{"compound": "flake-C13 adsorbed on Ru(0001)", "system": "flake-C13: three fused rings of six bare carbon atoms, around one that they share", "method": "optB88-vdW//rev-vdW-DF2", "remark": "the same calculation in rev-vdW-DF2 missed its lab check", "E_form using CH₄ gas and H₂ gas as references [eV]": 20.16}